Calculated properties

With DFT-HSE06, we obtain for Ti3Ru3IrPt2Sn3 (space group Imm2, #44) (ε = +2.25% along [100], all other strain components zero) a calculated electronic band gap of 0.00 eV.
With r2SCAN+SOC, we obtain for LaFe2Ge (space group P6_3/mmc, #194) a calculated electronic band gap of 0.00 eV.
Calculations on Co4PtNi (space group Pmm2) with HSE12 (remark: doubtful: the cell isn't fully relaxed) yield a calculated electronic band gap of 0.00 eV.
With DFT-HSE06, we obtain for Al2B3P4As (space group R3m, #160) a calculated electronic band gap of 1.15 eV.
Calculations on Ca2SiS4 (space group P2_1/m, #11) with DD-r2SCANH yield a calculated electronic band gap of 4.20 eV.
Calculations on ordered Cd0.625Mg0.375Se0.75Te0.25 (space group R3m, #160) with CAM-B3LYP yield a calculated electronic band gap of 3.42 eV.
Calculations on Ca2Ni4AgP3 (space group P-4m2, #115) with DFT-HSE06 yield a calculated electronic band gap of 0.00 eV.
With HSE06+D3, we obtain for AsOF (space group Cc, #9) (biaxially strained by +3% in the (100) plane, cell otherwise fixed) a calculated electronic band gap of 5.57 eV.